Relaxed structures from a DFT study of an N vacancy near the interface of HfO2 on GaN(0001)

They can include metastable forms and reference structures, such as a clean host or a free molecule. Learned potentials proposed many of the starting structures, and made any amorphous part.

A periodic cell (Ga150H8Hf72N149O146, charge +3), relaxed in HSE06:
525
Lattice="11.037 11.47 0 -11.92 11.47 0 0.3635 -0.1144 23.3649" pbc="T T T"
N -2.529 2.605 0.088
N 2.571 3.978 0.121
N -6.593 6.391 0.134
N 4.898 6.385 0.121
N -1.222 7.874 0.114
N -10.484 10.254 0.115
N 0.996 10.255 0.145
N -5.201 11.892 0.09
N 6.281 11.894 0.086
N -2.969 14.072 0.093
N -6.142 14.851 0.088
N 5.334 14.855 0.087
N 2.125 15.447 0.117
N 1.391 18.496 0.139
N -1.669 19.343 0.097
N 0.572 1.592 0.19
N -0.502 4.721 0.16
N 1.844 7.029 0.173
N -4.484 8.638 0.213
N 7.003 8.636 0.21
N -7.316 9.346 0.226
N 4.174 9.351 0.223
N 0.128 13.062 0.197
N -0.941 16.194 0.153
N -3.474 5.64 0.273
N -2.153 10.93 0.333
N 9.332 10.928 0.329
N -3.909 17.107 0.273
N -8.254 12.45 0.365
N 3.228 12.455 0.367
Ga 4.375 4.571 0.716
Ga 0.561 8.43 0.684
Ga -2.669 9.081 0.699
Ga 2.812 10.603 0.748
Ga 3.926 16.044 0.719
Ga 0.113 19.9 0.698
Ga -3.098 20.549 0.718
Ga -0.747 2.907 0.815
Ga 1.26 5.253 0.788
Ga -1.649 6.102 0.809
Ga -5.642 10.082 0.844
Ga 5.848 10.08 0.837
Ga -8.685 10.598 0.763
Ga -3.44 12.32 0.787
Ga 8.047 12.316 0.782
Ga -1.187 14.386 0.82
Ga -4.372 15.26 0.778
Ga 7.105 15.259 0.775
Ga 0.819 16.734 0.796
Ga -2.084 17.58 0.821
Ga -4.853 6.862 0.944
Ga 3.576 7.616 0.879
Ga -6.53 13.099 0.867
Ga 4.954 13.102 0.864
Ga -9.673 13.67 0.895
Ga 1.805 13.676 0.896
Ga -5.283 18.331 0.942
Ga 3.103 19.077 0.895
Ga -11.814 11.386 0.984
Ga -0.347 11.396 0.981
N 4.445 4.576 2.724
N -2.61 9.146 2.72
N 4.002 16.047 2.723
N 0.072 19.863 2.705
N -3.035 20.607 2.722
N -0.801 3.001 2.793
N -3.903 3.815 2.756
N 1.356 5.301 2.764
N -1.708 6.09 2.778
N 3.597 7.623 2.818
N 0.515 8.393 2.772
N -5.657 9.979 2.802
N 5.834 9.978 2.798
N -8.751 10.667 2.759
N 2.75 10.679 2.759
N -3.453 12.235 2.758
N 8.03 12.233 2.752
N -6.542 13.012 2.803
N 4.944 13.014 2.802
N -9.651 13.723 2.835
N 1.829 13.731 2.837
N -1.245 14.479 2.794
N -4.345 15.287 2.756
N 0.916 16.79 2.762
N -2.141 17.575 2.778
N -5.248 18.327 2.849
N 3.133 19.091 2.823
N -4.815 6.857 2.854
N -0.383 11.428 2.888
N -0.816 22.885 2.883
Ga 1.836 7.068 3.323
Ga -1.301 7.884 3.308
Ga -2.576 2.532 3.402
Ga 2.705 4.044 3.394
Ga -0.398 4.791 3.399
Ga -3.47 5.583 3.422
Ga 4.906 6.327 3.419
Ga -4.363 8.668 3.402
Ga 7.14 8.667 3.403
Ga -7.428 9.418 3.397
Ga 4.075 9.423 3.389
Ga -10.498 10.138 3.418
Ga 1.001 10.193 3.351
Ga -2.18 10.919 3.402
Ga 9.312 10.911 3.405
Ga -5.212 11.746 3.423
Ga 6.278 11.746 3.419
Ga -8.309 12.443 3.4
Ga 3.18 12.467 3.397
Ga -3.02 14.01 3.403
Ga -6.12 14.804 3.387
Ga 5.354 14.81 3.384
Ga 2.254 15.537 3.397
Ga -0.835 16.28 3.404
Ga -3.893 17.058 3.421
Ga 4.441 17.806 3.423
Ga 1.351 18.577 3.396
Ga -1.693 19.367 3.375
Ga 0.504 1.742 3.456
Ga 0.063 13.237 3.455
N -6.114 14.779 5.348
N 5.364 14.782 5.345
N 0.497 1.76 5.401
N 2.708 4.061 5.365
N -0.387 4.82 5.381
N -3.465 5.594 5.385
N 4.916 6.351 5.376
N 1.836 7.092 5.36
N -1.284 7.879 5.355
N -4.346 8.648 5.372
N 7.135 8.649 5.366
N -7.432 9.402 5.359
N 4.051 9.404 5.362
N 0.963 10.185 5.379
N -2.154 10.923 5.371
N 9.326 10.925 5.362
N -5.216 11.709 5.371
N 6.264 11.709 5.368
N -8.315 12.455 5.355
N 3.165 12.464 5.359
N 0.057 13.235 5.404
N -3.021 13.995 5.373
N 8.46 13.997 5.372
N 2.265 15.536 5.363
N -0.827 16.29 5.371
N -3.903 17.06 5.377
N 4.47 17.824 5.375
N 1.371 18.581 5.363
N -1.703 19.356 5.35
N 0.512 21.627 5.376
Ga 0.501 8.384 5.509
Ga 2.277 2.254 5.966
Ga -0.82 3.03 6.027
Ga 4.481 4.566 5.981
Ga 1.376 5.306 5.984
Ga -1.704 6.086 5.995
Ga -4.808 6.869 5.999
Ga 6.695 6.87 5.992
Ga 3.609 7.631 5.972
Ga 8.899 9.15 6.015
Ga -2.604 9.161 6.006
Ga -5.681 9.925 5.987
Ga 5.825 9.923 5.994
Ga -8.759 10.67 5.987
Ga 2.751 10.686 5.968
Ga 11.095 11.43 5.988
Ga -0.401 11.456 5.97
Ga -3.465 12.215 6.009
Ga 8.028 12.204 6.006
Ga -6.549 12.981 5.962
Ga 4.944 12.986 5.955
Ga 1.838 13.748 5.97
Ga -1.267 14.525 6.017
Ga -4.345 15.276 5.988
Ga 7.132 15.266 5.98
Ga 4.033 16.043 5.984
Ga 0.934 16.805 6.002
Ga -2.136 17.579 6.002
Ga 3.136 19.097 5.992
Ga 0.052 19.851 6.011
N 2.275 2.25 7.916
N 4.484 4.573 7.932
N 3.593 7.636 7.949
N -5.69 9.921 7.942
N 5.801 9.909 7.948
N -8.767 10.671 7.935
N 2.739 10.676 7.929
N -0.406 11.466 7.938
N 11.092 11.45 7.944
N -6.539 12.965 7.905
N 4.961 12.965 7.9
N 1.837 13.735 7.924
N -4.339 15.269 7.943
N 7.144 15.253 7.937
N 4.05 16.037 7.93
N -0.807 3.052 8.006
N 1.369 5.319 7.967
N -1.697 6.095 7.977
N -4.8 6.874 7.971
N 6.694 6.877 7.958
N -2.588 9.165 7.981
N 8.893 9.156 7.976
N -3.452 12.188 7.968
N 8.029 12.19 7.962
N -1.266 14.533 7.995
N 0.938 16.8 7.973
N -2.142 17.576 7.969
N 3.137 19.093 7.957
N 0.044 19.85 7.971
Ga 2.753 3.979 8.549
Ga -8.299 12.452 8.531
Ga 3.219 12.524 8.537
Ga -6.108 14.736 8.534
Ga 5.364 14.746 8.534
Ga 2.287 15.529 8.546
Ga 0.527 1.736 8.592
Ga -3.529 5.548 8.588
Ga 4.976 6.329 8.597
Ga -4.428 8.671 8.642
Ga 7.139 8.664 8.635
Ga -7.454 9.406 8.592
Ga 4.071 9.414 8.62
Ga 9.356 10.924 8.638
Ga -5.238 11.693 8.585
Ga 6.263 11.683 8.587
Ga 0.073 13.297 8.592
Ga -3.039 13.979 8.582
Ga 8.452 13.961 8.584
Ga -0.827 16.333 8.64
Ga -3.902 17.06 8.582
Ga 4.449 17.821 8.596
Ga 1.374 18.591 8.604
Ga -1.722 19.354 8.642
Ga 0.494 21.648 8.559
Ga -0.39 4.823 8.671
Ga 2.121 6.832 8.749
Ga 1.042 10.581 8.68
Ga -2.146 10.944 8.669
Ga -1.682 7.767 8.81
N 2.758 4.031 10.478
N -3.496 5.581 10.532
N -7.451 9.41 10.544
N 0.938 10.194 10.492
N -5.224 11.666 10.526
N 6.256 11.667 10.53
N -8.279 12.471 10.451
N 3.193 12.469 10.452
N -3.032 13.947 10.547
N 8.446 13.947 10.548
N -6.11 14.721 10.457
N 5.369 14.721 10.456
N 2.32 15.499 10.479
N -3.942 17.051 10.528
N 0.492 21.662 10.492
N 0.563 1.758 10.559
N 4.875 6.349 10.553
N 1.807 7.1 10.586
N -1.3 7.867 10.635
N -4.359 8.672 10.589
N 7.115 8.671 10.584
N 4.033 9.407 10.558
N -2.107 10.927 10.618
N 9.376 10.933 10.601
N 0.117 13.224 10.555
N -0.817 16.321 10.647
N 4.437 17.819 10.558
N 1.356 18.581 10.583
N -1.732 19.345 10.599
N -0.378 4.846 10.665
Ga 2.366 2.245 11.131
Ga -0.813 2.998 11.079
Ga 4.526 4.517 11.133
Ga 0.474 8.441 11.112
Ga -8.777 10.711 11.082
Ga 2.75 10.718 11.124
Ga 1.923 13.737 11.136
Ga -1.257 14.5 11.078
Ga 7.101 15.237 11.064
Ga -4.375 15.251 11.055
Ga 4.079 15.994 11.128
Ga 1.026 16.747 11.137
Ga 0.027 19.913 11.117
Ga 1.456 5.226 11.191
Ga -4.823 6.884 11.157
Ga 6.68 6.888 11.154
Ga 3.603 7.656 11.239
Ga -3.497 12.148 11.181
Ga 8 12.131 11.178
Ga -6.532 12.957 11.161
Ga 4.957 12.96 11.164
Ga 3.118 19.121 11.194
Ga 8.885 9.154 11.339
Ga -5.725 9.944 11.277
Ga 5.792 9.936 11.284
Ga 11.138 11.439 11.254
Ga -0.37 11.468 11.292
Ga -2.218 17.589 11.3
Ga -1.787 6.067 11.352
Ga -2.633 9.181 11.391
O -0.887 2.792 12.922
H -2.603 9.228 12.936
H 8.851 9.246 12.893
O -8.981 11.026 12.86
O 2.481 11.028 12.871
O -1.332 14.237 12.914
O -4.41 15.136 12.916
O 7.08 15.148 12.923
O -7.128 15.697 12.948
O 4.357 15.688 12.946
O 1.619 16.738 12.943
O 2.491 2.383 13.009
O 2.065 5.28 12.952
O -5.067 6.883 12.988
O 6.396 6.882 12.981
O 0.641 8.617 12.953
O -6.563 12.738 12.957
O 4.893 12.738 12.953
O 2.037 13.858 13.016
O 0.193 20.094 12.985
O 0.33 0.087 13.118
O -2.224 6.25 13.093
O 3.393 7.861 13.084
O -5.835 9.911 13.126
O 5.635 9.911 13.131
O -0.125 11.548 13.129
O -3.617 12.068 13.091
O 7.852 12.085 13.094
O -2.669 17.701 13.068
O 2.952 19.328 13.072
Hf 1.528 7.048 13.916
Hf -3.115 13.929 13.911
Hf 8.376 13.934 13.922
Hf 1.092 18.516 13.894
Hf 0.697 1.934 13.989
Hf 0.244 13.413 14.007
Hf -5.039 5.089 14.099
Hf -5.466 16.559 14.096
Hf -6.341 8.032 14.188
Hf 5.151 8.032 14.206
Hf -8.007 12.291 14.168
Hf 3.467 12.301 14.187
Hf -10.257 10.2 14.329
Hf 2.902 15.819 14.345
Hf 3.37 4.347 14.375
Hf 1.219 10.205 14.357
O 4.717 6.031 14.625
Hf -4.606 11.082 14.64
Hf 6.881 11.088 14.642
O 4.265 17.497 14.613
O -0.04 5.988 14.685
O -0.479 17.454 14.684
Hf -2.048 6.191 15.042
O -4.666 9.004 14.982
O 6.819 9.008 14.983
O -2.961 15.567 15.048
Hf -2.487 17.66 15.008
O -2.513 4.101 15.064
O 1.426 12.268 15.141
O 1.49 3.427 15.178
O -8.406 10.455 15.164
O 3.076 10.458 15.169
O -10.046 12.282 15.151
O 1.035 14.889 15.202
O -1.019 1.845 15.365
O 2.425 5.929 15.422
O -1.471 13.314 15.367
O 1.975 17.389 15.424
O 1.43 8.307 15.464
O -6.364 11.852 15.549
O 5.118 11.861 15.549
O -4.188 13.162 15.5
O 7.299 13.169 15.513
O -7.95 13.997 15.451
O 3.518 14.005 15.455
O 0.997 19.758 15.47
O -4.047 6.301 15.57
O -4.487 17.761 15.558
O -0.162 10.171 15.81
O -5.914 15.554 15.774
O 5.579 15.557 15.782
O -0.598 21.64 15.791
O -2.944 10.73 15.877
O 8.545 10.741 15.871
O -7.195 8.376 16.102
O 4.28 8.378 16.112
O -1.791 7.939 16.248
O -2.228 19.416 16.216
Hf 0.707 4.947 16.326
Hf 0.256 16.43 16.335
Hf -3.652 8.855 16.671
Hf 7.85 8.871 16.664
Hf -1.218 11.651 16.689
Hf 10.285 11.657 16.682
Hf -5.907 13.687 16.706
Hf 5.575 13.693 16.713
O -1.937 16.738 16.849
Hf -2.101 3.146 16.916
O -1.482 5.269 16.862
Hf -7.3 10.379 16.857
Hf 4.188 10.383 16.863
Hf -2.545 14.622 16.902
Hf 2.987 7.112 17.029
Hf -9.388 13.68 17.046
Hf 2.542 18.593 17.01
O -5.253 10.167 17.136
O 6.232 10.17 17.134
Hf 2.085 13.691 17.064
Hf 0.007 8.591 17.191
Hf -0.441 20.063 17.158
O 2.456 4.347 17.332
O 4.656 5.868 17.332
O 4.211 17.329 17.315
Hf -4.806 5.462 17.419
O 1.991 15.825 17.361
Hf -5.239 16.931 17.419
O 0.764 6.601 17.478
O 0.396 12.691 17.542
O 0.289 18.079 17.507
O 0.852 1.213 17.558
O -0.088 3.61 17.611
O -4.382 14.919 17.565
O 7.102 14.926 17.582
O -0.544 15.099 17.632
O -8.37 11.985 17.715
O 3.109 11.988 17.712
O -4.593 7.502 17.901
O 6.932 7.5 17.888
O 2.075 8.894 17.868
O 1.633 20.372 17.853
O -2.119 12.924 18.038
O 9.368 12.916 18.037
O -7.497 14.284 18.107
O 3.986 14.296 18.108
O -0.857 10.206 18.195
O -1.279 21.671 18.183
O -5.796 12.389 18.356
O 5.678 12.392 18.355
O -3.288 9.563 18.677
O 8.207 9.583 18.664
Hf 3.831 4.712 18.808
O -3.052 5.83 18.817
Hf 3.389 16.202 18.804
O -3.511 17.249 18.82
Hf -1.092 5.636 18.865
O -7.058 9.848 18.852
O 4.424 9.852 18.854
Hf -1.542 17.083 18.864
O 3.062 6.703 19.098
O -0.924 7.655 19.121
O 2.63 18.188 19.076
O -1.522 19.111 19.121
Hf 0.053 2.271 19.197
Hf -5.101 10.567 19.164
Hf 6.387 10.566 19.164
Hf -0.397 13.732 19.197
O -6.053 16.3 19.244
O 5.43 16.317 19.249
O 2.118 2.792 19.333
O 1.687 14.202 19.324
O -1.408 3.732 19.633
Hf -7.576 12.599 19.627
Hf 3.899 12.608 19.621
Hf -3.621 7.589 19.733
Hf -8.628 8.925 19.716
Hf 2.864 8.922 19.728
O -1.851 15.187 19.652
Hf -3.985 19.058 19.701
Hf 9.656 10.482 19.948
Hf -1.834 10.468 19.957
O -0.064 0.566 20.306
O -0.508 12.023 20.304
O 6.453 8.908 20.421
O -9.126 10.711 20.367
O 2.338 10.703 20.372
O -3.553 11.627 20.434
O 7.926 11.637 20.427
O -5.058 8.921 20.453
O -6.195 11.523 20.744
O 5.284 11.524 20.741
O -6.364 13.965 20.702
O 5.109 13.967 20.7
O 1.348 5.143 20.828
O 0.916 16.581 20.762
O 0.903 19.359 20.835
O 1.382 7.914 20.893
O 3.904 4.696 20.958
O -2.43 8.709 20.971
O 3.462 16.172 20.956
O -2.879 20.221 20.999
O -1.415 5.902 21.068
O -7.491 7.928 21.137
O 4.02 7.93 21.136
O -1.853 17.367 21.071
O -4.614 6.458 21.193
Hf -5.753 15.868 21.15
Hf 5.711 15.867 21.157
O -5.02 17.926 21.174
O -0.753 21.337 21.241
O 0.186 2.852 21.291
Hf -0.616 7.823 21.281
O -0.333 9.867 21.276
O 2.511 12.946 21.33
O -8.97 12.956 21.317
O -0.245 14.309 21.295
O -3.983 14.873 21.284
O 7.492 14.88 21.278
Hf -1.085 19.303 21.297
Hf 2.132 3.348 21.436
Hf 2.662 6.439 21.445
Hf 1.699 14.812 21.431
Hf 2.187 17.909 21.424
Hf -4.817 12.803 21.497
Hf 6.661 12.801 21.492
Hf -10.474 11.412 21.611
Hf 0.996 11.417 21.609
Hf -1.489 3.927 21.666
Hf -1.921 15.394 21.677
Hf 5.808 8.019 22.047
Hf -5.723 8.028 22.079
H -3.219 5.76 22.648
H -3.649 17.227 22.648
H -1.676 10.822 22.69
H 9.803 10.812 22.685
H -7.944 12.443 22.713
H 3.533 12.453 22.715
